crystal; functional; remark; thermochemical threshold energy at 0 K [eV]
gas-phase dissociative ionization e⁻ + GeF4(NHMe2) → GeF4⁺ + HNMe2 + 2 e⁻; B2GP-PLYP-D3(BJ)//ωB97X-D3(BJ); not checked against measurements; 15.92
O-atom loss on electron ionization of gaseous PbOF (products: PbF⁺ + O + 2 e⁻); CCSD(T)//ωB97X-D3(BJ); not checked against measurements; 10.17
appearance of H⁺ from gaseous SeH(NH2) under electron impact (co-products: Se(NH2) + 2 e⁻); CCSD(T)//ωB97X-D3(BJ); not checked against measurements; 16.44
I-atom loss on electron ionization of gaseous SiH2I (products: SiH2⁺ + I + 2 e⁻); B2GP-PLYP-D3(BJ)//ωB97X-D3(BJ); not checked against measurements; 11.24
gas-phase dissociative ionization e⁻ + AlMe2(SiMe3) → AlMe2 + SiMe3⁺ + 2 e⁻; ωB97M-V//ωB97X-D3(BJ); not checked against measurements; 9.07
gas-phase dissociative electron attachment e⁻ + SiCpMe2 → SiCpMe + CH3⁻; ωB97M-V//ωB97X-D3(BJ); not checked against measurements; 1.96
gas-phase reaction e + Ru(CO)(NH3) → CO⁺ + Ru(NH3) + 2e; r²SCAN-D4//ωB97X-D3(BJ); "not checked against measurements; a ground state's spin is unsure"; 17.05
gas-phase ion-pair formation e⁻ + SiPh(OMe)3 → SiPh(OMe)2⁺ + OCH3⁻ + e⁻; r²SCAN-D4//ωB97X-D3(BJ); not checked against measurements; 9.28
F-atom loss on electron ionization of gaseous NiFCl (products: NiCl⁺ + F + 2 e⁻); ωB97M-V//ωB97X-D3(BJ); not checked against measurements; 13.83
FeI(CO)3⁺ + CO + 2e⁻ channel in electron ionization of gas-phase FeI(CO)4; PBE0-D3(BJ)//ωB97X-D3(BJ); "not checked against measurements; a ground state's spin is unsure"; 8.99
gas-phase dissociative ionization e⁻ + B(SMe)3 → B(SMe)2 + SMe⁺ + 2 e⁻; B2GP-PLYP-D3(BJ)//ωB97X-D3(BJ); not checked against measurements; 13.32
gas-phase negative ion formation via e⁻ + V(SiH3)Cl3 → V(SiH3)Cl2⁻ + Cl; r²SCAN-D4//ωB97X-D3(BJ); not checked against measurements; 1.18